DFT results

We ran r2SCAN on CaMgAgIn (space group F-43m, no. 216) and found that its Im ε_inter at ħω = 3 eV is 7.9 and its Im ε_inter at ħω = 5 eV is 3.6.
When Ca2Pd5Cu2Ge (space group P4/mbm, no. 127) is calculated with r2SCAN, the Im ε_inter at ħω = 3 eV is 12 and the Im ε_inter at ħω = 5 eV is 5.3.
We ran r2SCAN on LaMg2Pd4Al (space group R-3m, no. 166) and found that its Im ε_inter at ħω = 3 eV is 7.0 and its Im ε_inter at ħω = 5 eV is 5.0.
We ran r2SCAN on Mg2Ag8Sn (space group C2/m, no. 12) and found that its Im ε_inter at ħω = 3 eV is 6.0 and its Im ε_inter at ħω = 5 eV is 3.2.
When Sr2AgBi2 (space group C2/m, no. 12) is calculated with r2SCAN+rVV10, the Im ε_inter at ħω = 0.5 eV is 29, the Im ε_inter at ħω = 0.75 eV is 20, the Im ε_inter at ħω = 1 eV is 17, the Im ε_inter at ħω = 1.25 eV is 12, the Im ε_inter at ħω = 1.5 eV is 12 and the Im ε_inter at ħω = 2 eV is 12.
We ran r2SCAN on Ta4Ir2N (space group Fd-3m) and found that its Im ε_inter at ħω = 0.5 eV is 99, its Im ε_inter at ħω = 0.75 eV is 55, its Im ε_inter at ħω = 1 eV is 65, its Im ε_inter at ħω = 1.25 eV is 47, its Im ε_inter at ħω = 1.5 eV is 31 and its Im ε_inter at ħω = 2 eV is 19.
We ran r2SCAN on MnCoAl2 (space group I4/mmm, no. 139) and found that its Im ε_inter at ħω = 3 eV is 12 and its Im ε_inter at ħω = 5 eV is 8.8.
We ran r2SCAN on CaLaC4 (space group C2/m, no. 12) and found that its Im ε_inter at ħω = 3 eV is 1.1 and its Im ε_inter at ħω = 5 eV is 2.8.
We ran r2SCAN on HfRhPt (space group P63/mmc) and found that its Im ε_inter at ħω = 3 eV is 20 and its Im ε_inter at ħω = 5 eV is 13.
We ran r2SCAN on PrZn3 (space group Pnma, no. 62) and found that its Im ε_inter at ħω = 0.5 eV is 55, its Im ε_inter at ħω = 0.75 eV is 49, its Im ε_inter at ħω = 1 eV is 44, its Im ε_inter at ħω = 1.25 eV is 31, its Im ε_inter at ħω = 1.5 eV is 24 and its Im ε_inter at ħω = 2 eV is 23.
We ran r2SCAN+rVV10 on Hg4TeSeS2 (space group I-42m, no. 121) and found that its Im ε_inter at ħω = 0.5 eV is 4.5, its Im ε_inter at ħω = 0.75 eV is 4.2, its Im ε_inter at ħω = 1 eV is 4.0, its Im ε_inter at ħω = 1.25 eV is 4.0, its Im ε_inter at ħω = 1.5 eV is 4.2 and its Im ε_inter at ħω = 2 eV is 6.4.
We ran r2SCAN on CaW2Al4 (space group I4/mmm, no. 139) and found that its Im ε_inter at ħω = 3 eV is 11 and its Im ε_inter at ħω = 5 eV is 14.
We ran r2SCAN on TiSb2 (titanium diantimonide) (space group I4/mcm, no. 140) and found that its Im ε_inter at ħω = 0.5 eV is 36, its Im ε_inter at ħω = 0.75 eV is 28, its Im ε_inter at ħω = 1 eV is 24, its Im ε_inter at ħω = 1.25 eV is 27, its Im ε_inter at ħω = 1.5 eV is 27 and its Im ε_inter at ħω = 2 eV is 33.
When Sr3Mg3Sn8 (space group Immm, no. 71) is calculated with r2SCAN, the Im ε_inter at ħω = 0.5 eV is 83, the Im ε_inter at ħω = 0.75 eV is 44, the Im ε_inter at ħω = 1 eV is 34, the Im ε_inter at ħω = 1.25 eV is 26, the Im ε_inter at ħω = 1.5 eV is 19 and the Im ε_inter at ħω = 2 eV is 16.
We ran r2SCAN on Ti3Nb3Ge2Si (space group P-62m, no. 189) and found that its Im ε_inter at ħω = 0.5 eV is 58, its Im ε_inter at ħω = 0.75 eV is 39, its Im ε_inter at ħω = 1 eV is 33, its Im ε_inter at ħω = 1.25 eV is 32, its Im ε_inter at ħω = 1.5 eV is 33 and its Im ε_inter at ħω = 2 eV is 30.
When MgNi4P2 (space group R-3m) is calculated with r2SCAN, the Im ε_inter at ħω = 3 eV is 8.9 and the Im ε_inter at ħω = 5 eV is 6.2.
We ran r2SCAN on HfTi2C3 (space group Immm, no. 71) and found that its Im ε_inter at ħω = 3 eV is 15 and its Im ε_inter at ħω = 5 eV is 10.
We ran r2SCAN+rVV10 on PdSe2 (palladium diselenide) (space group R-3m, no. 166) and found that its Im ε_inter at ħω = 3 eV is 11 and its Im ε_inter at ħω = 5 eV is 4.5.
When Hg2SnS (space group P21/m, no. 11) is calculated with r2SCAN+rVV10, the Im ε_inter at ħω = 3 eV is 16 and the Im ε_inter at ħω = 5 eV is 5.5.
When LaSc4Al5 (space group P4/mmm, no. 123) is calculated with r2SCAN, the Im ε_inter at ħω = 3 eV is 13 and the Im ε_inter at ħω = 5 eV is 5.8.
When Ba2Mg15Al2 (space group R-3m) is calculated with r2SCAN, the Im ε_inter at ħω = 3 eV is 6.1 and the Im ε_inter at ħω = 5 eV is 1.3.
We ran r2SCAN on Sc3P (space group Pnma) and found that its Im ε_inter at ħω = 0.5 eV is 44, its Im ε_inter at ħω = 0.75 eV is 37, its Im ε_inter at ħω = 1 eV is 36, its Im ε_inter at ħω = 1.25 eV is 23, its Im ε_inter at ħω = 1.5 eV is 23 and its Im ε_inter at ħω = 2 eV is 14.
We ran r2SCAN on AcPd4Al (space group Cmmm) and found that its Im ε_inter at ħω = 3 eV is 9.8 and its Im ε_inter at ħω = 5 eV is 5.7.
We ran r2SCAN on TiPd5In2 (space group I4/mmm, no. 139) and found that its Im ε_inter at ħω = 3 eV is 15 and its Im ε_inter at ħω = 5 eV is 8.1.